{"formula": "La3ZrO", "sg": "Pm-3m", "xc": "r2SCAN+rVV10", "surface energy of the most stable facet and termination [J m-2]": 0.84, "work function of the most stable termination of the lowest-energy surface [eV]": 2.61}
{"formula": "ZrCu6Si2", "sg": "P4/mmm", "xc": "r2SCAN", "surface energy of the most stable facet and termination [J m-2]": 1.49, "work function of the most stable termination of the lowest-energy surface [eV]": 4.66}
{"formula": "Zr2AsTe2", "sg": "R-3m", "xc": "vdW-DF3-opt2", "surface energy of the most stable facet and termination [J m-2]": 0.21, "work function of the most stable termination of the lowest-energy surface [eV]": 5.13}
{"formula": "Sr3Cu2In3", "sg": "Cmcm", "xc": "r2SCAN", "surface energy of the most stable facet and termination [J m-2]": 0.44, "work function of the most stable termination of the lowest-energy surface [eV]": 2.30}
{"formula": "Ti4ON", "sg": "I41md", "xc": "r2SCAN", "surface energy of the most stable facet and termination [J m-2]": 2.05}
{"formula": "Gd2Ni2Al", "sg": "Immm", "xc": "r2SCAN", "surface energy of the most stable facet and termination [J m-2]": 0.90, "work function of the most stable termination of the lowest-energy surface [eV]": 3.43}
{"formula": "Sr2RhZn", "sg": "P21/m", "xc": "r2SCAN", "surface energy of the most stable facet and termination [J m-2]": 0.33, "work function of the most stable termination of the lowest-energy surface [eV]": 2.21}
{"formula": "Hf3Tc2Pt", "sg": "P4/mmm", "xc": "r2SCAN", "surface energy of the most stable facet and termination [J m-2]": 1.88, "work function of the most stable termination of the lowest-energy surface [eV]": 3.23}
{"formula": "NaCl-type LuBi", "xc": "r2SCAN+rVV10", "surface energy of the most stable facet and termination [J m-2]": 0.70, "work function of the most stable termination of the lowest-energy surface [eV]": 4.06}
{"formula": "AuSbTe", "sg": "C2/c", "xc": "r2SCAN+rVV10", "surface energy of the most stable facet and termination [J m-2]": 0.40}
{"formula": "CaMgNi4", "sg": "F-43m", "xc": "r2SCAN", "surface energy of the most stable facet and termination [J m-2]": 0.67, "work function of the most stable termination of the lowest-energy surface [eV]": 2.94}
{"formula": "Mn5Rh", "sg": "Cmmm", "xc": "r2SCAN", "surface energy of the most stable facet and termination [J m-2]": 1.85, "work function of the most stable termination of the lowest-energy surface [eV]": 4.39}
{"formula": "CaLa2C", "sg": "P-3m1", "xc": "r2SCAN", "surface energy of the most stable facet and termination [J m-2]": 0.48}
{"formula": "ScCd2", "sg": "P6/mmm", "xc": "r2SCAN", "surface energy of the most stable facet and termination [J m-2]": 0.89, "work function of the most stable termination of the lowest-energy surface [eV]": 4.00}
{"formula": "CrB-type LaGa", "sg": "Cmcm", "xc": "r2SCAN", "surface energy of the most stable facet and termination [J m-2]": 0.55, "work function of the most stable termination of the lowest-energy surface [eV]": 2.53}
{"formula": "rock-salt ScP", "sg": "Fm-3m", "xc": "r2SCAN", "surface energy of the most stable facet and termination [J m-2]": 0.84, "work function of the most stable termination of the lowest-energy surface [eV]": 4.39}
{"formula": "Ba4Cu", "sg": "Cmce", "xc": "r2SCAN", "surface energy of the most stable facet and termination [J m-2]": 0.28, "work function of the most stable termination of the lowest-energy surface [eV]": 2.50}
{"formula": "Gd3BiO3", "sg": "C2/m", "xc": "r2SCAN", "surface energy of the most stable facet and termination [J m-2]": 0.72}
{"formula": "Ta5Re3", "sg": "P4/mmm", "xc": "r2SCAN+rVV10", "surface energy of the most stable facet and termination [J m-2]": 3.30, "work function of the most stable termination of the lowest-energy surface [eV]": 5.03}
{"formula": "Ti6C2O", "sg": "P42/mnm", "xc": "r2SCAN", "surface energy of the most stable facet and termination [J m-2]": 2.18, "work function of the most stable termination of the lowest-energy surface [eV]": 3.83}
{"formula": "ZrOsP", "sg": "P-62m", "xc": "r2SCAN+rVV10", "surface energy of the most stable facet and termination [J m-2]": 1.57, "work function of the most stable termination of the lowest-energy surface [eV]": 4.23}
{"formula": "ScAlSi", "sg": "Cmcm", "xc": "r2SCAN", "surface energy of the most stable facet and termination [J m-2]": 1.11, "work function of the most stable termination of the lowest-energy surface [eV]": 4.15}
{"formula": "Ca3Rh7B2", "sg": "R-3m", "xc": "r2SCAN", "surface energy of the most stable facet and termination [J m-2]": 1.14, "work function of the most stable termination of the lowest-energy surface [eV]": 2.23}
{"formula": "PaTc2Sn", "sg": "Fm-3m", "xc": "r2SCAN", "surface energy of the most stable facet and termination [J m-2]": 1.16}
{"formula": "Y4AsTe3", "sg": "Cmmm", "xc": "PBEsol", "surface energy of the most stable facet and termination [J m-2]": 0.35, "work function of the most stable termination of the lowest-energy surface [eV]": 3.10}
{"formula": "Ti3Al7", "sg": "C2/m", "xc": "r2SCAN", "surface energy of the most stable facet and termination [J m-2]": 1.42, "work function of the most stable termination of the lowest-energy surface [eV]": 4.40}
{"formula": "Ba2BiSb2", "sg": "Immm", "xc": "r2SCAN+rVV10", "surface energy of the most stable facet and termination [J m-2]": 0.46, "work function of the most stable termination of the lowest-energy surface [eV]": 3.22}
{"formula": "Ti2TlC MAX phase", "xc": "r2SCAN", "surface energy of the most stable facet and termination [J m-2]": 1.22, "work function of the most stable termination of the lowest-energy surface [eV]": 4.30}